{"formula": "BaCaBi₂S₄F₂", "case": "atomically thin sheet", "xc": "PBE", "remark": "doubtful: the cell and its end members may not have kept one structure", "mixing energy relative to isostructural CaBiS₂F and BaBiS₂F sheets [meV/atom]": 12.18}